crystal & case & theory & remark & harmonic vibrational frequency [1/cm] & harmonic frequency with H replaced by D [1/cm] \\
\hline
α-cristobalite SiO$_2$(101) surface with 4.9 single silanol groups per nm² & band of the Si-O stretch of OH bonded to Hf and Si (one mode per cell) at the reacting site after the step O-SiMe3* + HfCl4 → O-HfCl3* + SiMe3Cl (earlier: SiMe3(NMe2) binds at O-H and loses NMe2 as HNMe2), slab model with a cell area of 1.6 nm² & r2SCAN+rVV10 & such values missed their lab check in r2SCAN+rVV10; the product may have lower forms; less sure, as it couples to atoms that were held & 829 & 810 \\